crystal, symmetry, functional, remark, computed optical gap E_opt from G_0W_0 plus the Bethe-Salpeter equation [eV]
monoclinic CsGeH3, "P21/m, #11", G0W0 with the Bethe-Salpeter equation (from r2SCAN), "estimated for the indirect exciton, with the direct one at 3.97 eV", 3.72